Computed values

At the r²SCAN+rVV10 level, CaCd7Al4As4S8 (R3m) shows an E_form of -0.83 eV/atom. At the r²SCAN+rVV10 level, YInHfTe5 (P3, No. 143) shows an E_form of -0.98 eV/atom. According to r²SCAN+rVV10, SiSb4 (P21/m, No. 11) has an E_form of 0.03 eV/atom. According to r2SCAN, LaTiVN4 (P21/c, No. 14) has an E_form of -1.48 eV/atom. At the r²SCAN+U level, Cu2ThO4 (P42/nnm) shows an E_form of -2.12 eV/atom. At the r²SCAN+rVV10 level, ZrNbFe2Co2AlSn (P-4m2, No. 115) shows an E_form of -0.28 eV/atom. According to r2SCAN, Heusler Ru2MnGa has an E_form of -0.34 eV/atom. According to r²SCAN+U+rVV10, Ge3MoO6 (P-1, No. 2) has an E_form of -1.71 eV/atom. According to r²SCAN+rVV10, MgHg7Te8 (P-4m2) has an E_form of -0.27 eV/atom. At the r2SCAN level, LaYSc2O6 (Pmn21, No. 31) shows an E_form of -3.83 eV/atom. At the r2SCAN level, Sr2Mg3O5 (C2/m, No. 12) shows an E_form of -2.90 eV/atom. At the r2SCAN level, Mn2AlGe2 (Cmmm) shows an E_form of -0.12 eV/atom.